First-principles data

[r²SCAN+U+rVV10] Cu3Ga9O16 (P-1): formation energy = -1.9 eV/atom
[r2SCAN] Cu4CdFeIn2Te8 (P-4): formation energy = -0.3 eV/atom
[r2SCAN] GaB6 (R-3m): formation energy = 0.1 eV/atom
[r2SCAN] karrooite (MgTi2O5) (Cmcm): formation energy = -3.3 eV/atom; vs experiment: formation enthalpy = -2509.3 kJ/mol, or -3.251 eV/atom (298 K, solution calorimetry)
[r2SCAN] PbCe2ThGe4O16 (P1): formation energy = -2.4 eV/atom
[r2SCAN] Pb2YSbO6 (C2): formation energy = -2.1 eV/atom
[r²SCAN+U] Rb2Fe2SnSi5O16 (P1): formation energy = -2.6 eV/atom
[HSE06] LiSc2HfTiN5 (P41): formation energy = -1.7 eV/atom
[r2SCAN] KGd3MgHfO8 (P-421m): formation energy = -3.4 eV/atom
[r2SCAN] Ba3SiO4(O2) (C2/c): formation energy = -2.8 eV/atom
[r2SCAN] cubic double perovskite Ba2ZnWO6: formation energy = -2.7 eV/atom
[r²SCAN+U] LiNi4O8 (C2/m): formation energy = -1.0 eV/atom
[r2SCAN] Hf3ZrO (Cm): formation energy = -1.1 eV/atom
[r2SCAN] NaSrCu2ScTiS6 (P21): formation energy = -1.5 eV/atom
[r2SCAN] Ba4Ga2HfTeO12 (C2/m): formation energy = -2.7 eV/atom
[r2SCAN] ScPt (P63/mmc): formation energy = -1.2 eV/atom; vs experiment: ScPt (phase not stated): formation enthalpy = -209.6 kJ/mol (298 K, high temperature calorimetry)